## hexagonal La$_{2}$O$_{3}$, N$_\text{O}$-N$_\text{O}$ associate, charge -1, spin 1/2, on the O site with 6 La at a mean 2.73 Å and the O site with 4 La at a mean 2.39 Å, about Cs symmetry, nucleus: N with 6 La at 2.73 to 2.79 Å, 1 O at 3.07 Å and 1 N at 3.12 Å, part of the defect and with the most spin
HSE06 results
remark: this charge is never the stable one
isotropic part of the nitrogen-14 hyperfine tensor: 13.6 MHz
nitrogen-14 anisotropic hyperfine parameter (A∥ − a)/2: 34.8 MHz
¹⁴N nuclear quadrupole coupling constant: 6.02 MHz
asymmetry parameter of the electric-field-gradient (EFG) tensor: 0.05
N↑ − N↓ in the atom's Voronoi cell: 0.862 electrons
spin-up minus spin-down s occupation in the atom's PAW sphere: 0.016 electrons

## additional Br atom in a-TaN, in one cell, at the highest saddle of the easiest endless path, with nearby atoms N 2.36, Ta 2.36, Ta 2.50, Ta 2.83, Ta 2.87 Å away, without zero-point energy
PBEsol on rescaled r2SCAN geometries results
remark: not checked against measurements; a saddle's energy may be too low, if the glass itself settled; for H in metallic glasses such barriers are mostly above the measured ones; a learned potential made the glass
E$_{a}$,perm (per atom, vs. Br$_{2}$ gas): 5.57 eV
diffusion activation energy E$_{D}$: 5.92 eV

## SiH$_{3}$Cl* → SiH$_{3}$* + Cl* on Co/Si-terminated CoSi(100) with 1.9 EtCp/nm² preadsorbed, A = 1.56 nm²
r2SCAN+rVV10//rev-vdW-DF2 results
remark: the same calculation in rev-vdW-DF2 missed its lab check on clean surfaces' barriers; the slab's lower magnetic state isn't used
reverse activation energy relative to the separately adsorbed products: 0.64 eV
saddle-point energy with respect to the gaseous reactant: -1.44 eV

## RhSi (Pnma, orthorhombic), Br$_\text{i}$, minimum-energy position, for HBr decomposing to dissolved Br and free H$_{2}$
RPBE on rescaled r2SCAN geometries results
remark: not checked against measurements; the lowest interstitial has a host atom off its site, which may take a high barrier to reach; the small cell strains the interstitial, raising its energy
solution energy without ZPE correction: 6.22 eV
energy of solution corrected for zero-point vibrations using r2SCAN frequencies: 6.22 eV

## monoclinic (P21/c) ZrO2 with Al on 6.25% of the cation sites and H on 3.12% of the anion sites, stress-free, one quasi-random Zr30Al2O62H2 cell
r2SCAN+rVV10 results
monoclinic cell angle: 99.6 deg
cell volume divided by the number of cation sites: 34.71 Å^3

## Ga-Zn-O in the amorphous phase (Ga:Zn at. ratio 5:1), O atom (neighbours Ga at 1.84 Å (which has 4 O), Ga at 1.87 Å (4 O), Ga at 1.97 Å (5 O); 3.14 Å from the defect) at an O vacancy (charge +2; the missing O was bonded to 3 Ga; nearest metals Ga at 1.5 Å, Ga at 2.0 Å, Ga at 2.8 Å, Ga at 3.0 Å and Ga at 3.4 Å), broadening of 1 eV, energy axis shifted so the ZnO peak matches experiment
r2SCAN with a full core hole results
remark: such values missed their lab check; a learned potential made the glass
leading-edge position of the O K-edge XAS at σ$_{abs}$ = 0.25 Mb: 532.94 eV
intensity-weighted mean energy of the O K-edge absorption (528–548 eV): 538.81 eV
O K-edge XAS peak position (1st of 3 peaks): 534.5 eV
absorption peak position E$_{peak}$ at the O K edge (peak 2 of 3): 537.8 eV
energy of the 3rd of 3 peaks in the O K-edge XAS spectrum: 540.0 eV

## TiSi$_{2}$ (Cmcm, orthorhombic), additional atom of phosphorus, occupying a Si site after displacing its Si atom
r2SCAN results
remark: not checked against measurements
formation energy above that of the most favorable P site, at the Ti-rich extreme where the formation energy of a native defect falls to zero: 5.20 eV
formation energy above that of the most favorable P site, at the Si-rich extreme where the formation energy of a native defect falls to zero: 3.98 eV
defect formation energy relative to the lowest-energy P site, with chemical potentials halfway between their extremes: 4.59 eV

## pre-reaction complex of the gas-phase protolysis MoOCl$_{4}$ + CH$_{3}$SH → MoO(CH$_{3}$S)Cl$_{3}$ + HCl, spin singlet
ωB97M-V//ωB97X-D3(BJ) results
remark: not checked against measurements
enthalpy at 298 K with respect to the infinitely separated reactants: -50.6 kJ/mol

## polar orthorhombic (Pca21) ZrO2 with Gd on 12.5% of the cation sites and F on 6.25% of the anion sites, stress-free, one quasi-random Zr28Gd4O60F4 cell, uniform polarization reversal with oxygen crossing the cation planes, through Pbcm
r2SCAN results
remark: not checked against measurements
energy barrier for polarization reversal: 133.9 meV per formula unit
end-point energy difference of the switching path (final minus initial) at fixed dopant arrangement: 4.5 meV per formula unit
spontaneous polarization P$_{s}$ (half the switched charge along c): 64.3 μC/cm²

## gaseous ZrCp(OH), name: (cyclopentadienyl)(hydroxo)zirconium
G0W0@ωB97X-D3(BJ)//ωB97X-D3(BJ) results
remark: not checked against measurements
binding energy of occupied level 7, counted from the highest, with levels of like energy grouped: 13.8 eV
binding energy of occupied level 8, counted from the highest, with levels of like energy grouped: 15.9 eV
binding energy of occupied level 9, counted from the highest, with levels of like energy grouped: 17.6 eV
binding energy of occupied level 10, counted from the highest, with levels of like energy grouped: 18.0 eV
binding energy of occupied level 11, counted from the highest, with levels of like energy grouped: 22.5 eV
binding energy of occupied level 12, counted from the highest, with levels of like energy grouped: 26.8 eV

## P-4m2 Si$_{3}$Ge with 7.5×10²⁰ Ti atoms/cm³ occupying 6.25% of the Ge positions, ordered-alloy model without spin-orbit coupling, periodic arrangement of neutral dopant atoms, undoped bulk r2SCAN cell dimensions
HSE06 on r2SCAN geometries results
remark: not checked against measurements
v$_{doped}$/v$_{undoped}$ (conduction band velocity, supercell folding corrected, at the filling level for one electron per dopant): 0.78
unfolded conduction-band spectral weight at the Fermi level expected for one electron per dopant: 55 %
proportion of conduction-band wavefunction weight on Ti sites at E$_{F}$ assuming one electron per dopant: 44 %
wavefunction weight of the undoped conduction band on the replaced atom, at the nominal Fermi level for one electron per impurity atom: 1.7 %

## BiSbTe$_{3}$ (P2/m, monoclinic), Er$_\text{Bi}$, ordered phase of the alloy
r2SCAN+rVV10 results
shortest Er–Te separation, defect charge 0: 3.06 Å
erbium displacement from the lattice site in the 0 charge state: 0.16 Å